Computed values

1. hydroxylated m-HfO2(-111) with terminal and bridging OH coverages of 2.3 and 2.3 nm⁻², surface Hf atom (bonded to 6 O, and to S of the adsorbate; 1.8 Å below the adsorbate-free surface's top heavy atom) beside intact adsorbed H2S, coverage 0.76 per nm²: r2SCAN on r2SCAN+rVV10 geometries Hf Bader charge (ground state) 2.62 e, final-state partial charge on Hf from Bader analysis, including the charge of the core hole 2.74 e